Formula & Symmetry & Case & Functional & Remark & Result \\
\hline
surface-fluorinated α-Al$_2$O$_3$(0001), 15.3 F nm⁻² & - & reaction Al* + 3 F* + 2 Al(CH3)3(g) → Al vacancy + 3 AlF(CH3)2(g) at a top Al atom (originally bonded to 3 O and 3 F), 1.37 nm² slab cell & r²SCAN+rVV10 & this method missed its lab check on which materials etch & overall reaction energy per atom removed 4.32 eV \\
intermetallic Cu$_2$Al$_3$ & P$\bar{3}$m1, no. 164 & monocrystalline with (10$\bar{1}$0) top facet, current flow along [$\bar{1}$2$\bar{1}$0], zero surface specularity & r²SCAN + a Boltzmann size-effect model & not checked against measurements; its bulk resistivity comes from a calculation that missed its lab check & thin-film resistivity at 295 K (5 nm thick) 19.0 μΩ cm; thin-film resistivity at 295 K (10 nm thick) 12.9 μΩ cm; thin-film resistivity at 295 K (20 nm thick) 9.49 μΩ cm \\
gaseous AlMe(acac) & - & name: (acetylacetonato)(methyl)aluminium & binary-encounter-Bethe (BEB) theory on Hartree-Fock orbitals with an ωB97M-V threshold & not checked against measurements & total electron-impact ionization cross section at 50 eV 18.3 Å²; total electron-impact ionization cross section at 70 eV 19.4 Å²; total electron-impact ionization cross section at 100 eV 19.0 Å²; total electron-impact ionization cross section at 200 eV 15.2 Å²; total electron-impact ionization cross section at 500 eV 8.99 Å²; total electron-impact ionization cross section at 1000 eV 5.47 Å² \\
second intermediate in the aqueous cleavage of the Si-O bond of Si(OH)2F-OSi(OH)3 (a cluster model of SiO2) by HF with HCl & - & 3 further explicit waters, etchant at 1 mol/L, its parts already together, associative path; at this point: adduct & B3LYP-D4/C-PCM & - & Si-O distance (bond to the leaving group) 1.880 Å \\